Calculated properties

Crystal & Symmetry & System & Functional & Remark & Surface energy [J/m2] \\
\hline
SrAg2Te2 & P-3m1 & (10-11) surface, 7.1 Å film & DFT (LDA) & doubtful: it includes the strain energy of another functional's geometry & 0.30 \\